Calculated properties

Cl-covered Si(001)-2×1, strained by +1.5% in its plane, reaction H(g) + Cl* → HCl(g) (abstraction by a radical) at a surface Si atom, 2.44 nm² cell; r2SCAN+rVV10 (remark: not checked against measurements); precursor-state adsorption energy before reaction (negative = bound): -0.04 eV; reaction energy from separated reactants to separated products: -0.38 eV; reaction energy excluding product desorption (separated reactants to adsorbed products): -0.51 eV; desorption energy of the gaseous product: 0.13 eV
OH-terminated amorphous SiO₂ (4.1 OH nm⁻²), etch step (*O)3SiF + ClF3(g) → (*O)2SiF2 + *OClF2 (ClF3 breaking the Si-O back bond), fourfold-coordinated Si, initially 1.59 Å from F and 1.60/1.61/1.63 Å from its O neighbors, 1.63 Å bond dissociates, 1.45 nm² simulation cell; RPBE//r2SCAN+rVV10 (remark: not checked against measurements; one patch of a glass that a learned potential made; one site of one small amorphous model; the reference surface relaxed to a lower form; the surface is metastable, as it has a lower form); adsorption energy of the pre-reaction complex (negative if exothermic): 0.33 eV; reaction energy from separated reactants to product: -0.67 eV